compound & case & theory & remark & thermodynamic threshold energy at 0 K [eV] \\
\hline
gas-phase dissociative ionization e⁻ + InMe(NEtMe) → In(NEtMe)⁺ + CH3 + 2 e⁻ & - & CCSD(T)//ωB97X-D3(BJ) & not checked against measurements & 7.66 \\
gas-phase DEA reaction SiH$_2$F + e⁻ → SiH$_2$⁻ + F & - & B2GP-PLYP-D3(BJ)//ωB97X-D3(BJ) & not checked against measurements & 4.41 \\
gas-phase dissociative electron attachment e⁻ + Nb(NMe2)2 → Nb(NMe2) + NMe2⁻ & - & ωB97M-V//ωB97X-D3(BJ) & not checked against measurements & 3.07 \\
gas-phase electron-impact dissociative ionization SnF$_2$(NH$_2$) + e⁻ → F⁺ + SnF(NH$_2$) + 2e⁻ & - & r2SCAN-D4//ωB97X-D3(BJ) & not checked against measurements & 20.67 \\
gas-phase dissociative electron attachment e⁻ + Si(NH2)(OMe)2 → Si(OMe)2 + NH2⁻ & - & ωB97M-V//ωB97X-D3(BJ) & not checked against measurements & 1.62 \\
gas-phase ion-pair formation e⁻ + Ni(EtCp)F → NiF⁻ + EtCp⁺ + e⁻ & - & PBE0-D3(BJ)//ωB97X-D3(BJ) & not checked against measurements; a ground state's spin is unsure & 9.94 \\
the gas-phase dissociative ionization e⁻ + Mo(iPrCp)2H → Mo(iPrCp)H + iPrCp⁺ (rearranged) + 2 e⁻ & - & B2GP-PLYP-D3(BJ)//ωB97X-D3(BJ) & not checked against measurements; a ground state's spin is unsure & 12.30 \\
dissociative electron ionisation of an isolated CF$_3$OH molecule into CF$_3$⁺, neutral OH and 2 outgoing electrons & parent molecule: trifluoromethanol & CCSD(T)//ωB97X-D3(BJ) & - & 13.91 \\
gas-phase dissociative electron attachment e⁻ + BMeEt → BMe + C2H5⁻ & - & CCSD(T)//ωB97X-D3(BJ) & not checked against measurements & 3.14 \\
gas-phase dissociative electron attachment e⁻ + InMe2(hfac) → InMe(hfac)⁻ + CH3 & hfac: hexafluoroacetylacetonato & B2GP-PLYP-D3(BJ)//ωB97X-D3(BJ) & not checked against measurements & 0.42 \\
gas-phase dissociative ionization e⁻ + Sn(nBu)Cl3 → SnCl3⁺ + nBu + 2 e⁻ & - & PBE0-D3(BJ)//ωB97X-D3(BJ) & not checked against measurements & 11.43 \\
gas-phase dissociative ionization e⁻ + Te(iPr)Cl → Te(iPr) + Cl⁺ + 2 e⁻ & - & ωB97M-V//ωB97X-D3(BJ) & not checked against measurements; a structure keeps a stray imaginary mode & 15.66 \\
gas-phase EI fragmentation NiH$_2$ + e⁻ → [NiH]⁺ + H + 2e⁻ & - & r2SCAN-D4//ωB97X-D3(BJ) & not checked against measurements; a ground state's spin is unsure & 10.75 \\
the gas-phase ion-pair formation e⁻ + SnH2Me2 → SnHMe2⁺ + H⁻ + e⁻ & - & B2GP-PLYP-D3(BJ)//ωB97X-D3(BJ) & not checked against measurements & 9.29 \\
gas-phase dissociative ionization e⁻ + InMe2(NiPr2) → InMe2 + NiPr2⁺ (rearranged) + 2 e⁻ & - & ωB97M-V//ωB97X-D3(BJ) & not checked against measurements & 7.78 \\
electron-impact ion-pair formation from gas-phase ZrOCl$_2$ giving ZrCl$_2$⁺ and O⁻ & - & PBE0-D3(BJ)//ωB97X-D3(BJ) & not checked against measurements & 13.23 \\
the gas-phase ion-pair formation e⁻ + HfCpCl → HfCl⁺ + Cp⁻ + e⁻ & - & B2GP-PLYP-D3(BJ)//ωB97X-D3(BJ) & not checked against measurements; a ground state's spin is unsure & 9.89 \\
gas-phase dipolar dissociation e⁻ + W(C$_2$H$_4$)(CO)$_4$ → W(C$_2$H$_4$)(CO)$_3$⁻ + CO⁺ + e⁻ & - & ωB97M-V//ωB97X-D3(BJ) & not checked against measurements & 14.22 \\
gas-phase DEA reaction YCl$_3$ + e⁻ → YCl$_2$⁻ + Cl & - & ωB97M-V//ωB97X-D3(BJ) & not checked against measurements & 3.76 \\
gas-phase dissociative ionization e⁻ + MoO2MeCl → MoO2Me⁺ + Cl + 2 e⁻ & - & r2SCAN-D4//ωB97X-D3(BJ) & not checked against measurements & 13.15 \\
the gas-phase dissociative electron attachment e⁻ + AlH2(NMe2) → AlH2⁻ + NMe2 & - & B2GP-PLYP-D3(BJ)//ωB97X-D3(BJ) & not checked against measurements & 3.15 \\
gas-phase dissociative ionization e⁻ + InMe2(SiH3) → InMe(SiH3) + CH3⁺ + 2 e⁻ & - & CCSD(T)//ωB97X-D3(BJ) & not checked against measurements & 12.48 \\
gas-phase dissociative ionization e⁻ + NHSiMe3 → SiMe3⁺ + NH + 2 e⁻ & parent molecule: trimethylsilylaminyl radical & PBE0-D3(BJ)//ωB97X-D3(BJ) & not checked against measurements & 10.06 \\
gas-phase dissociative electron attachment e⁻ + GeCl2(OiPr) → GeCl2⁻ + OiPr & - & r2SCAN-D4//ωB97X-D3(BJ) & not checked against measurements & 0.29 \\
the gas-phase dissociative electron attachment e⁻ + Sn(OMe)3 → Sn(OMe)2⁻ + OCH3 & - & B2GP-PLYP-D3(BJ)//ωB97X-D3(BJ) & not checked against measurements & 0.53 \\
dissociative (e,2e) ionization of gas-phase Hf(NH$_3$) to Hf⁺ and neutral NH$_3$ & - & ωB97M-V//ωB97X-D3(BJ) & not checked against measurements; spin-contaminated; an atom's spin-orbit lowering may be too small & 6.97 \\
gas-phase dissociative ionization e⁻ + Ru(allyl)2(CO)2 → Ru(allyl)(CO)2 + allyl⁺ + 2 e⁻ & - & B2GP-PLYP-D3(BJ)//ωB97X-D3(BJ) & not checked against measurements & 10.66 \\
gas-phase dissociative ionization e⁻ + MoCpBr → MoBr + Cp⁺ + 2 e⁻ & - & r2SCAN-D4//ωB97X-D3(BJ) & not checked against measurements & 11.75 \\
the gas-phase dissociative electron attachment e⁻ + MoOCl → MoCl + O⁻ & - & B2GP-PLYP-D3(BJ)//ωB97X-D3(BJ) & not checked against measurements & 5.03 \\
gas-phase dissociative electron attachment e⁻ + iPrOH → OiPr⁻ + H & parent molecule: isopropanol & B2GP-PLYP-D3(BJ)//ωB97X-D3(BJ) & not checked against measurements & 2.62 \\
gas-phase dissociative electron attachment e⁻ + AlCl(OEt) → Al(OEt) + Cl⁻ & - & PBE0-D3(BJ)//ωB97X-D3(BJ) & not checked against measurements & -0.44 \\
dissociative attachment process e + CHClBr$_2$ → H⁻ + CClBr$_2$ in the gas phase & - & B2GP-PLYP-D3(BJ)//ωB97X-D3(BJ) & not checked against measurements & 3.36 \\